hexagonal close-packed Ti, (11-20) slab, film thickness 5.9 Å | PBE | work function 3.17 eV; vs measured: Ti (P63/mmc): work function = 4.33 eV (approximate)
trigonal NaCrS2 in P-3m1, (11-20) slab, film thickness 7.0 Å | LDA | magnetic moment 0.75 μB per atom
vacancy-ordered double perovskite Cs2SnCl6 in Fm-3m, (111) slab, film thickness 6.2 Å | HSE06@PBE | ionization energy 7.87 eV
ThCr2Si2-type YIr2Si2, neutral v_{Y} defect, 25-atom host supercell, chemical potentials taken from the elemental phases | r2SCAN+rVV10 | formation energy 4.70 eV
rhombohedral Mg2AsCl in R3m, (11-20) slab, film thickness 10.9 Å | PBEsol | calculated smallest direct gap 0.729 eV
rhombohedral SnSb2S2Te2 in R3m, Se_{Te} defect (3-fold site), substitution level 1/8 | TPSS (remark: doubtful: it includes the strain energy of another functional's geometry) | substitution energy -0.13 eV
tetragonal AgCoAl in I4mm, (100) slab, film thickness 5.8 Å | RPBE | density of states within about 0.2 eV of the Fermi level 1.100 states/eV per atom
hcp In | r2SCAN | lattice constant a 3.409 Å | lattice constant c 5.286 Å